Formula & Case & Theory & Remark & Initial-state Ga 1s core-level shift (CLS) from the mean Ga binding energy in the defect-free film [eV] & ΔEB(Ga 1s, initial state) with respect to the same site in the defect-free cell [eV] \\
\hline
low-density non-crystalline InGaZnO4 (mass density 4.75 g/cm³) & Ga atom (bonded to 4 O; 3.72 Å from the defect) at an O vacancy holding one H (charge -1; as H on metal; the missing O was bonded to 1 In, 1 Ga and 1 Zn; nearest metals In at 2.0 Å, Zn at 2.0 Å, Ga at 2.0 Å, Ga at 3.0 Å and Zn at 3.7 Å) & DFT (r2SCAN) & not checked against measurements; a learned potential made the glass; it may ionize in a larger cell; metals trap two of the electrons, and in HSE06 such forms are almost never as stable as charge +1; without the cell's charged background, about 0.2 eV higher per unit of positive charge; with the core hole its sign may differ & -0.14 & 0.01 \\